Computed values

r2SCAN on HSE06 geometries run on wurtzite AlN, C_{N}-Zr_{Al} pair, charge +1, spin 1/2, about C3v symmetry, nucleus: Al with 3 N at 1.87 to 1.89 Å and 1 C at 1.97 Å, 1.97 Å from the atom with the most spin, mean of 3 alike finished: quadrupole coupling eQVzz/h of ²⁷Al = 2.61 MHz, net spin on the atom (in its Voronoi cell) = 0.003 electrons